DFT results

| Formula | Space group | Case | Functional | Result |
|---|---|---|---|---|
| tetragonal Hg$_2$Mg$_2$Te$_5$Zn | I$\bar{4}$m2 | +2% biaxial strain in the (001) plane | DFT (r2SCAN) | calculated minimum vertical band gap 0.889 eV |
| monoclinic AlGa$_2$N$_3$Sn$_6$ | C2/m | - | DFT (r2SCAN) | calculated density 6.730 g cm⁻³; mean NN distance 2.580 angstrom; unit-cell edge length a 5.585 angstrom; lattice constant b 9.697 angstrom; c 8.602 angstrom; ∠(a, c) of the conventional cell 102.7 ° |